Calculated properties

crystal, space group, method, result
GaSnBrCl4, "C2/m, no. 12", r²SCAN+rVV10, Vzz at the Br nucleus -21.4 ×10²¹ V/m²; asymmetry parameter of the electric field gradient at Br 0.55; magnitude of e²qQ/h at the Br site 160 MHz; frequency of the uppermost Br NQR line 83.8 MHz
CaPb3Cl4F4, "P4mm, no. 99", r²SCAN, Vzz at the Ca nucleus 1.16 ×10²¹ V/m²; asymmetry parameter of the electric field gradient at Ca 0.00; magnitude of e²qQ/h at the Ca site 1.15 MHz; frequency of the uppermost Ca NQR line 0.246 MHz
CaAu3Sb2, "Immm, no. 71", r²SCAN, Vzz at the Ca nucleus 2.01 ×10²¹ V/m²; asymmetry parameter of the electric field gradient at Ca 0.29; magnitude of e²qQ/h at the Ca site 1.99 MHz; frequency of the uppermost Ca NQR line 0.422 MHz
K2SnS2, "P21/c, no. 14", r²SCAN+rVV10, Vzz at the Sn nucleus -18.6 ×10²¹ V/m²; asymmetry parameter of the electric field gradient at Sn 0.44
Pb2ReF8, P-1, r²SCAN+rVV10, Vzz at the Pb nucleus -20.5 ×10²¹ V/m²; asymmetry parameter of the electric field gradient at Pb 0.72; Vzz at the Re nucleus -7.11 ×10²¹ V/m²; asymmetry parameter of the electric field gradient at Re 0.19; magnitude of e²qQ/h at the Re site 334 MHz; frequency of the uppermost Re NQR line 99.4 MHz
Y2TiRuSi2, "P-4m2, no. 115", r²SCAN, Vzz at the Y nucleus -2.27 ×10²¹ V/m²; asymmetry parameter of the electric field gradient at Y 0.56; Vzz at the Ti nucleus 1.43 ×10²¹ V/m²; asymmetry parameter of the electric field gradient at Ti 0.00; magnitude of e²qQ/h at the Ti site 8.53 MHz; frequency of the uppermost Ti NQR line 1.83 MHz
Cs2SbBr5, I4mm, r²SCAN+rVV10, Vzz at the Cs nucleus 2.96 ×10²¹ V/m²; asymmetry parameter of the electric field gradient at Cs 0.12; magnitude of e²qQ/h at the Cs site 0.246 MHz; frequency of the uppermost Cs NQR line 0.053 MHz; Vzz at the Sb nucleus -14.0 ×10²¹ V/m²; asymmetry parameter of the electric field gradient at Sb 0.00
MgVSi2O6, C2/c, r²SCAN+U, Vzz at the Mg nucleus 0.109 ×10²¹ V/m²; asymmetry parameter of the electric field gradient at Mg 0.09; magnitude of e²qQ/h at the Mg site 0.525 MHz; frequency of the uppermost Mg NQR line 0.157 MHz; Vzz at the V nucleus -4.17 ×10²¹ V/m²; asymmetry parameter of the electric field gradient at V 0.26